{"compound": "beta-Ga2O3", "space_group": "C2/m", "system": "In on Ga's site next to S on O's site, charge +1, spin 1/2, on the O site with 3 Ga at a mean 1.91 Å and the Ga site with 6 O at a mean 2.00 Å, about C1 symmetry, nucleus: S with 2 Ga at 2.23 to 2.34 Å, 1 O at 2.39 Å and 1 In at 2.53 Å, part of the defect and with the most spin", "method": "r2SCAN on HSE06 geometries", "remark": "this charge is never the stable one; the isotropic part lacks core polarization", "A_iso(³³S) [MHz]": 118, "anisotropic ³³S hyperfine parameter b (A∥ = a + 2b) [MHz]": 45.4}
{"compound": "α-quartz SiO2", "space_group": "P3_221, No. 154", "system": "pair made of a tin atom occupying a silicon lattice site and a sulfur atom occupying an oxygen lattice site, charge -1, spin 1/2, about C1 symmetry, nucleus: S with 1 Si at 2.04 Å and 1 Sn at 2.49 Å, part of the defect, 2.49 Å from the atom with the most spin", "method": "PBEsol on HSE06 geometries", "remark": "the isotropic part lacks core polarization", "A_iso(³³S) [MHz]": 38.1, "anisotropic ³³S hyperfine parameter b (A∥ = a + 2b) [MHz]": 30.2}
{"compound": "wurtzite AlN", "space_group": "P6_3mc, No. 186", "system": "pair made of a sulfur atom occupying a nitrogen lattice site and a lithium atom occupying an aluminum lattice site, charge 0, spin 1/2, about Cs symmetry, nucleus: S with 1 Li at 2.17 Å and 3 Al at 2.19 to 2.26 Å, part of the defect, 3.12 Å from the atom with the most spin", "method": "r2SCAN on HSE06 geometries", "remark": "the isotropic part lacks core polarization", "A_iso(³³S) [MHz]": 11.8, "anisotropic ³³S hyperfine parameter b (A∥ = a + 2b) [MHz]": 4.78}